Computed values

crystal	symmetry	system	functional	remark	result
ZrAg₅O₃ (zirconium silver oxide)	P31m, trigonal	-	LDA (VWN)	-	N(E) within ~0.2 eV of EF 0.155 states/eV per atom
intermetallic ScMo₅	C2/m, monoclinic	pressurized to 3 GPa	r2SCAN	without LO-TO splitting	top zone-centre optical mode 299 1/cm
K₂LuGaO₄ (potassium lutetium gallium oxide)	P2/m, monoclinic	-	optB88-vdW	-	E_form -2.6 eV atom⁻¹
intermetallic IrRhAl₂	Cmme, orthorhombic	-	PBEsol	-	softest optical mode frequency at q = 0 (negative if unstable) 37.10 1/cm
intermetallic TaHfWMo	P4mm, tetragonal	-	SCAN+rVV10	-	N(E) within ~0.2 eV of EF 1.114 states/eV per atom; average electron speed at the Fermi level 5.061 10⁵ m/s
intermetallic Y₃Ru₂Cu	P4/mmm, tetragonal	-	r2SCAN	-	electron-phonon resistivity at 300 K 13 uOhm cm
Mg3Rh2Cu	P4/mmm	-	HSE06	-	softest optical mode frequency at q = 0 (negative if unstable) 101.6 1/cm
ZnBa₂SbO₆	Fm3̄m, cubic	-	r2SCAN	doubtful	electron-phonon coupling constant λ 0.370; electron MFP at 300 K 2.037 nm
Ni9In2Sb	P-3m1	-	PBEsol+SOC	-	total magnetic moment per atom 0.1 μB per atom
NaCaP (sodium calcium phosphide)	P4/nmm, tetragonal	-	PBEsol	without LO-TO splitting	top zone-centre optical mode 267 1/cm
In3Al2P2As3	R3m	-0.5% biaxial strain in the (0001) plane	HSE06	without LO-TO splitting	top zone-centre optical mode 439 1/cm
LiCuSc₂Te₄ (lithium copper scandium telluride)	I4̄2m, tetragonal	-	HSE12	-	computed minimum vertical band gap 2.573 eV; Voigt–Reuss–Hill shear modulus 8.80 GPa; Young's modulus (Voigt–Reuss–Hill average) 24.33 GPa; elastic stiffness coefficient c11 42.38 GPa; elastic stiffness coefficient c12 32.24 GPa; elastic stiffness coefficient c13 30.08 GPa
ordered MgSe₀.₅Te₀.₅	P4/mmm, tetragonal	[100]–[001] shear strain: +1.12%	MGGAC	-	computed minimum vertical band gap 2.070 eV
Ge3S5Se	Cm	-	HSE06+D3(BJ)	-	computed band gap 0.9 eV
Rh₃Si (rhodium silicide)	I4/mcm, tetragonal	-	MS-PBEl	-	N(E) within ~0.2 eV of EF 0.756 states/eV per atom
PdAuO2	R-3m	-	HSE06	-	E_form 0.4 eV atom⁻¹